Computed values

the aqueous reaction CH3C(O)OOH + Si(OH)3(Si(OH)3) → CH3COOH + Si(OH)3(OSi(OH)3) (non-ionized species at 1 mol·L⁻¹ in pure water, solvent not modeled explicitly) was studied in LC-ωPBE-D3(BJ)/SMD//B3LYP-D4 (remark: checked against only a few measurements), where its ΔG_rxn at 25 °C equals -581.8 kJ mol⁻¹.
Within HSE06 on r2SCAN geometries, an O atom (bonded to 2 In and 1 Ga; 3.37 Å from the defect) at interstitial H (charge -1; as H on metal; nearest metals In at 1.8 Å, In at 2.0 Å, Ga at 2.9 Å, In at 3.1 Å and In at 3.3 Å) in amorphous In-Ga-O with In:Ga = 3:1 (remark: such values missed their lab check; a learned potential made the glass; usually not the lowest form at this charge) is found to have an oxygen-17 quadrupolar coupling C_Q of 6.02 MHz.
Within RPBE, RhAl (Pm-3m) (in tension along [111], other stresses relaxed) is found to have a true stress at 15% tensile strain of 17.9 GPa.
Within rev-vdW-DF2, an ordered monolayer of the thiol C6H6S (R-SH → RS* + ½ H2, R = phenyl) on bare Pd(111) (4.36 molecules per nm², 2 per cell) (remark: not checked against measurements; r2SCAN+rVV10's magnetism here may be an artefact) is found to have a reaction energy per molecule relative to the uncoated surface and gas-phase molecules (negative = favorable) of -1.75 eV, an area-normalised energy of reaction between the uncoated substrate and the vapour (negative when exothermic) of -7.6 eV/nm² and a surface work function prior to functionalisation of 5.56 eV.
Within HSE06, a carbon-for-oxygen substitution in monoclinic zirconium oxide (O site type: 3 × Zr at mean 2.09 Å, spin polarization 1 μB at q = +3 and 2 μB at q = +2) (remark: it has rearranged away from the named sites; one charge is never the lowest (negative U); the spin is unsure; such energies were too low in their lab check) is found to have an E_abs for electron photoemission to the conduction band from q = +2 (vertical) of 4.27 eV.
Within HSE06-D3(BJ)//r2SCAN+rVV10 with a CCSD(T) cluster correction, the etch step (*N)2(*NH)Si(OH) + H2O(g) → (*N)(*NH)Si(OH)2 + *NH (H2O breaking the Si-N back bond (to *N), with a neighbouring group of the surface as the proton's relay) on β-Si3N4(0001) with 6.0 OH and 6.0 NH per nm² (1.50 nm² cell) (remark: r2SCAN+rVV10 missed its lab check on barriers; the saddle may be that of another motion; the surface is metastable, as it has a lower form) is found to have an activation energy Ea with respect to the adsorbed reactant state of 2.10 eV, an E(TS) − E(separated reactants) of 1.54 eV and a reverse activation energy of 0.76 eV.
Within HSE06 on r2SCAN geometries, an O atom (bonded to 1 In and 3 Ga; 2.41 Å from the defect) at interstitial H (charge -1; as a hydroxyl; nearest metals Ga at 2.5 Å, In at 2.7 Å, Ga at 2.7 Å, Ga at 2.9 Å and Ga at 2.9 Å) in amorphous In-Ga oxide (In:Ga = 1:5) (remark: such values missed their lab check; a learned potential made the glass; metals trap two of the electrons, and in HSE06 such forms are almost never as stable as charge +1; the sign means little, as η is near 1) is found to have an oxygen-17 quadrupolar coupling C_Q of -2.07 MHz.
Interstitial germanium (Ge_i) diffusion in tungsten disilicide (WSi2) (#139) was studied in r2SCAN (remark: not checked against measurements; may not be converged with the cell's size), where its formation energy of the highest transition state for Ge migration, referenced to bulk Ge equals 9.55 eV.
Within BEEF-vdW + harmonic transition-state theory on rescaled rev-vdW-DF2 geometries and vibrations, inward migration of atomic oxygen at the (111) surface of copper (O_ads → O_sub for the weakest-bound of 3 adatoms per cell (5.9 atoms nm⁻²), minimum-energy sites, subsurface site taken within the first 2.15 Å, coadsorbates staying on the surface) (remark: not checked against measurements; rough, as the saddle is mainly a motion of other atoms; the saddle leads to a state with another adatom moved) is found to have a rate constant at 200 °C expressed as log₁₀(k/s⁻¹) of 1.7, a rate constant at 300 °C expressed as log₁₀(k/s⁻¹) of 3.7 and a rate constant at 400 °C expressed as log₁₀(k/s⁻¹) of 5.2.
Within r2SCAN, an In atom (neighbours O at 2.12, 2.17, 2.18 and 2.20 Å; H at 1.86 Å; nearest metal Zn at 3.17 Å; 1.86 Å from the defect) at an O vacancy with one H 2.0 Å away (charge -1; as H on metal; the missing O was bonded to 1 In, 1 Ga and 1 Zn; the metals nearest to the vacant site are Zn at 1.6 Å, Ga at 1.7 Å, In at 2.3 Å, Zn at 3.4 Å and In at 3.4 Å) in amorphous phase of In-Ga-Zn-O with 5:1:6 cation stoichiometry (remark: not checked against measurements; a learned potential made the glass; it may ionize in a larger cell; metals trap two of the electrons, and in HSE06 such forms are almost never as stable as charge +1; without the cell's charged background, about 0.2 eV higher per unit of positive charge; with the core hole its sign may differ) is found to have an initial-state In 1s core-level shift (CLS) from the mean In binding energy in the defect-free film of 0.24 eV and an initial-state In 1s core-level binding energy shift relative to the same atom in the defect-free structure of -0.11 eV.
Within r2SCAN+rVV10, NH2 adsorbed on bare α-Al2O3(1-102) (coverage 0.82 per nm², intact) (remark: not checked against measurements) is found to have an E_slab+ads − E_slab − E_ads,free of -1.56 eV.
the fourth transition state in the aqueous cleavage of the Si-N bond of Si(NH2)2F-NHSiH3 (a cluster model of silicon nitride) by HF2⁻ with NH4⁺ (3 further explicit waters, etchant at 1 mol/L, its parts already together, associative path; at this point: H transfer) was studied in ωB97M-V/SMD//B3LYP-D4, where its Si-N Wiberg bond order (bond to the leaving group) equals 0.66 and its q_IAO(leaving N) equals -1.20 e.
the aqueous conversion of [AsO(C6H4O2)]⁻ (trigonal pyramidal, singlet, ligand bound by 2 phenolic O) to [As(C6H4O2)(OH)2]⁻ (seesaw, singlet, ligand bound by 2 phenolic O) (balanced by liquid water; ligand, in any protonation state: catecholate) was studied in ωB97M-V/SMD//B3LYP-D4 with no outer waters (remark: not checked against measurements), where its ΔG° at 25 °C equals 16.2 kJ mol⁻¹.
Within HSE06 on r2SCAN geometries, an O atom (bonded to 4 Zn; 2.83 Å from the defect) at an O vacancy with one H 4.0 Å away (charge -1; as H on metal; the missing O was bonded to 4 Zn; the metals nearest to the vacant site are In at 1.9 Å, Zn at 2.0 Å, Zn at 2.0 Å, Zn at 2.0 Å and In at 3.2 Å) in amorphous In-Zn-O with In:Zn = 1:5 (remark: such values missed their lab check; a learned potential made the glass; it may ionize in a larger cell; metals trap two of the electrons, and in HSE06 such forms are almost never as stable as charge +1) is found to have an oxygen-17 quadrupolar coupling C_Q of 2.46 MHz.
An F atom (bonded to C, and to Ti of the surface) of intact adsorbed octafluorocyclobutane on pristine C54 TiSi2(001) (coverage = 0.64/nm2) was studied in r2SCAN on r2SCAN+rVV10 geometries (remark: the thin slab distorts; the surface is metastable, as it has a lower form; at best metastable, as a reacted form is lower), where its net Bader charge of the fluorine atom in the ground state equals -0.69 e, its Bader charge on core-ionised F, counting the hole's positive charge equals -0.03 e and its adsorbate's uptake of Bader electrons in response to core ionisation (overstates the charge transfer) equals 0.68.
A surface Ru atom (bonded to 9 Ru, and to Si of the adsorbate; 1.2 Å below the adsorbate-free surface's top heavy atom) beside reacted SiMeCl3 (split into CH3ClSi (on O and Ru) and 2 × Cl (on Ru)) on (2×2)-O/Ru(0001) (0.25 ML, hcp hollow) (coverage = 0.99/nm2) was studied in RPBE ΔSCF on r2SCAN+rVV10 geometries (remark: its lab check passed, but had no case like this; other products may be lower), where its Ru 3d5/2 core-level binding energy relative to EF (calibrated against one experimental peak) equals 279.68 eV and its EB(Ru 3d5/2) − EB(substrate Ru 3d5/2) equals -0.31 eV.
Within LAK on r2SCAN geometries, an In atom (bonded to 6 O; 2.46 Å from the defect) at interstitial H (charge -1; as a hydroxyl; nearest metals In at 2.3 Å, In at 2.5 Å, Zn at 2.5 Å, Zn at 2.6 Å and Zn at 2.7 Å) in amorphous In-Ga-Zn oxide (In:Ga:Zn = 2:1:3) (remark: such values missed their lab check, which had only other elements; a learned potential made the glass; metals trap two of the electrons, and in HSE06 such forms are almost never as stable as charge +1) is found to have a ¹¹⁵In NQCC (C_Q) of -216 MHz.
Within rev-vdW-DF2 on r2SCAN+rVV10 geometries, lone Na adatom on a suspended 1H-MoS2 sheet, one layer thick, strained 4% in biaxial tension, with two nearest S vacancies on opposite surfaces (remark: the same calculation in r2SCAN+rVV10 missed its lab check; the highest hop lies on one face, not in the crossing) is found to have a transition-state energy for penetration relative to the free atom of 0.86 eV and a saddle-point energy for permeation through the sheet, relative to an adatom on the pristine sheet of 2.65 eV.
Nb on an interstitial site at the 1/2⟨111⟩ dislocation of screw character in niobium metal (Nb) (#229) (b = 1/2⟨111⟩, ξ ∥ ⟨111⟩, defect repeated periodically every 8.5 Å along the line) was studied in RPBE on PBEsol geometries (remark: the same calculation in r2SCAN missed its lab check in other metals; may not be converged with the cell's size), where its defect–dislocation interaction energy, with attraction counted as positive equals 0.47 eV.
The recoil ejection of W from the surface of clean W(110) surface after addition of 10.6 H/nm² (W launched straight out along the surface normal, 10×W-W + 3×W-H bonds, 1.06 Å under the highest atom, A = 0.85 nm², T = 0 K) was studied in r2SCAN molecular dynamics (remark: not checked against measurements; the free atom's calculated spin isn't the real one's), where its estimated outward translational energy of the desorbed W atom after a recoil of 11.64 eV equals 0.56 eV and its estimated outward translational energy of the desorbed W atom after a recoil of 14.69 eV equals 3.72 eV.
Within rev-vdW-DF2, the band of the bend of OH bonded to Si (mixed with the Si-O stretch of OH bonded to Si; motion of the slab's own bonds; one mode per cell) at the reacting site before the step O-H* + InMe3 → O-InMe2* + CH4 on α-cristobalite SiO2(101) slab bearing 4.9 single silanols (≡Si-OH) per square nanometer of surface (cell area 1.6 nm²) (remark: such values missed their lab check in r2SCAN+rVV10) is found to have a harmonic wavenumber of 976 cm-1.
Within rev-vdW-DF2, Cu(acac)2 adsorbed on Al-terminated θ-CuAl2(001) precovered with 5.5 CH3 per nm² (1.83 nm² cell, acac: acetylacetonate) (remark: this method missed its lab check on clean surfaces; a bond is so stretched that an adsorbate may be little more than its pieces; the layer rearranges into a higher form than its reference, and a lower one may exist; an adsorbed state may be short-lived; the surface itself rearranges; it may split as it lands; the clean surface was searched harder than the layer) is found to have a ΔΔE_ads vs. clean surface (positive = weaker binding) of 1.20 eV.
An N atom (in C4H12NSi; bonded to 2 C and Si; accepting an H bond from O) of the adsorbed product of the step O-H* + SiH2(NEt2)2 → O-SiH2(NEt2)* + HNEt2 on OH/H-terminated Si(100)-(2×1) (one of each per dimer, all OH on the same side of the dimer row) (coverage = 0.85/nm2) was studied in r2SCAN ΔSCF on r2SCAN+rVV10 geometries (remark: not checked against measurements; the surface is metastable, as it has a lower form; the product may have lower forms), where its ΔBE(N 1s) relative to N bonded to 2 C and Si in vapor-phase SiH2(NEt2)2 equals -0.10 eV, its initial-state part of the N 1s shift (relative to N bonded to 2 C and Si in gaseous SiH2(NEt2)2) equals 1.08 eV and its final-state (screening) part of the N 1s shift (relative to N bonded to 2 C and Si in gaseous SiH2(NEt2)2) equals -1.18 eV.
The nearest metal to an H on metal at an O vacancy holding one H (charge -1; with two electrons trapped on metals) in Ga2O3 with an amorphous structure was studied in HSE06 ΔSCF on r2SCAN geometries (remark: not checked against measurements; a learned potential made the glass; without the cell's charged background, about 0.2 eV higher per unit of positive charge; some sites aren't minima in HSE06; some sites include a lasting rearrangement of the glass), where its Ga 2p XPS binding-energy shift from the element's average in the defect-free film (mean over 24 Ga-occupied sites) equals -0.30 eV, its Ga 2p BE shift vs. the defect-free film's Ga mean (lowest of 24 Ga sites) equals -0.86 eV, its Ga 2p chemical shift with respect to the average Ga 2p binding energy in the defect-free film, highest of 24 sites where that atom is gallium equals 0.43 eV, its Ga 2p core-level shift (CLS) from the mean Ga 2p binding energy of the defect-free film, averaged over the 7 sites with 3 O and 1 H nearest neighbours equals -0.27 eV and its Ga 2p core-level shift (CLS) from the mean Ga 2p binding energy of the defect-free film, averaged over the 16 sites with 4 O and 1 H nearest neighbours equals -0.29 eV.
A Pt atom (bonded to 4 C, and to 2 Ge of the surface) of intact adsorbed Pt(MeCp)Me3 on pristine p(2×2)-reconstructed Ge(100) with buckled dimers (coverage = 0.78/nm2) was studied in r2SCAN ΔSCF on r2SCAN+rVV10 geometries (remark: its lab check passed, but had no case like this; partly dissociated, with a bond stretched by over 18%; its calibration, in a metal, may not carry over; at best metastable, as a reacted form is lower; less sure for a transition metal in a compound), where its Pt 4f7/2 binding energy (referenced to the vacuum level of the adsorbate-free surface, calibrated to one measured line) equals 77.73 eV.
A vanadium-for-carbon substitution in zinc-blende silicon carbide (Q = +1 e, N_unpaired = 2, V shifted off the lattice site (quasi-interstitial with adjacent vacancy), free-carrier scattering omitted, N_defect = 1 x 10^20 cm^-3) was studied in r2SCAN + T-matrix and Boltzmann transport (remark: this method missed its lab check on dopants that give free carriers; the defect's scattering is probably a little low; leaves out scattering by the defect's spin or reorientation), where its mean phonon scattering rate at 2 THz due solely to defect-induced IFC changes equals 0.90 ns⁻¹, its mean phonon scattering rate at 3 THz due solely to defect-induced IFC changes equals 9.0 ns⁻¹, its mean phonon scattering rate at 4 THz due solely to defect-induced IFC changes equals 190 ns⁻¹, its mean phonon scattering rate at 6 THz due solely to defect-induced IFC changes equals 170 ns⁻¹, its mean phonon scattering rate at 8 THz due solely to defect-induced IFC changes equals 200 ns⁻¹ and its mean phonon scattering rate at 12 THz due solely to defect-induced IFC changes equals 160 ns⁻¹.
Bismuth diffusion via vacancies in purple gold (AuAl2) (#225) (on the Al sublattice, in a pair with one Al vacancy) was studied in r2SCAN, where its Bader charge on Bi in the most stable configuration equals 0.24 e, its m_Bi, lowest-energy state equals 0 μB, its relaxation volume in the lowest-energy state equals 11.4 Å^3, its nearest bismuth-gold separation in the lowest-energy state equals 2.75 Å and its nearest bismuth-aluminum separation in the lowest-energy state equals 3.11 Å.
the transition state of the gas-phase protolysis SiHClI2 + HCl → SiCl2I2 + H2 (singlet path) was studied in ωB97X-D3(BJ), where its distance between the Si and H atoms of the bond being broken equals 1.67 Å, its MBO(Si–H) for the breaking bond equals 0.47, its distance between the H and Cl atoms of the bond being broken equals 1.66 Å, its MBO(H–Cl) for the breaking bond equals 0.31, its incipient Si–Cl bond distance equals 2.45 Å and its Mayer bond index for the forming Si-Cl bond equals 0.65.
Within rev-vdW-DF2, an ordered monolayer of the carboxylic acid C9H18O2 (R-COOH → RCOO* + ½ H2, R = octyl) on bare (0001)-oriented titanium surface (grafting density 5.39 molecules/nm², 2 per simulation cell) (remark: this kind of calculation missed its lab check; r2SCAN+rVV10's magnetism here may be an artefact; such tilts were far too large; a carboxylate has bent over, and binds through its carbon too; without spin, though the layer may be magnetic) is found to have an average tail tilt angle from the surface normal of 29 degrees.
a free-standing (111) film of 10 cation layers cut from polar orthorhombic (Pca21) HfO2 (polar axis c, with 1 × (F⁻ added on the positive face and O replaced by F on the negative face) per 45 Å² cell) was studied in r2SCAN+rVV10 (remark: not checked against measurements), where its average bond length of 4-fold coordinated O at the positive polar surface equals 2.17 Å and its average Bader charge of O_4c on the P+ surface equals -1.35 e.
Within rev-vdW-DF2, SiHCl3 on Si-terminated tetragonal MoSi2(112) in the presence of preadsorbed molybdenum (19.4 × 10¹⁴ atoms/cm²) (surface cell area 1.24 nm²) (remark: this method missed its lab check on clean surfaces; an adsorbed state may be short-lived; it may split as it lands) is found to have a chemisorption or physisorption energy (negative if bound) of -1.16 eV.
Within LAK on r2SCAN geometries, GaAlAs2 (P-4m2) with a substitutional S concentration of 6.8×10²⁰/cm³ (3.12% of As lattice sites) (periodically doped ordered alloy, neutral impurities, r2SCAN cell parameters from before doping, excluding SOC) (remark: not checked against measurements; the sampled k-points may miss some valleys) is found to have a Fermi level position above the CBM of 0.406 eV.